Calculated properties

crystal, case, method, remark, axial hyperfine parameter b of ⁹¹Zr (defined by A∥ = a + 2b) [MHz]
baddeleyite (zirconium(IV) oxide), "Ga_Zr, charge 0, spin 1/2, about C1 symmetry, nucleus: Zr with 7 O at 2.05 to 2.29 Å, 2.29 Å from the atom with the most spin", DD-PBE0 on HSE06 geometries, "a lower, rearranged state exists; the isotropic part lacks core polarization", 0.55